Compound & Space group & System & Theory & Remark & Result \\
\hline
InGaAlSb$_{3}$ & No. 44 & - & PBE+D3 & doubtful: it includes the strain energy of another functional's geometry & formation energy -0.14 eV/atom \\
Ti$_{4}$CN$_{3}$ & No. 123 & sulfur-for-nitrogen substitution (S$_{\mathrm{N}}$) (site 2 of 2), 1 in every 12 substituted & DFT (PBE) & - & lattice constant a 3.055 Å; lattice constant c 8.638 Å; mean distance from the doped site to its 6 nearest neighbours 2.343 Å; change in volume per atom 3.702 % \\
NbMoN$_{2}$ & No. 25 & carbon-for-nitrogen substitution (C$_{\mathrm{N}}$) (next to 2 Mo and 4 Nb), 12.5% C-doped & r2SCAN meta-GGA & - & density of states within about 0.4 eV of the Fermi level 0.317 states/eV per atom \\
Pb2SnTiO6 & R3m & neutral Pb vacancy (site 2 of 2), 30-atom cell & rVV10 & - & calculated widest gap near the Fermi level 2.762 eV; calculated gap between filled and empty levels 0.000 eV \\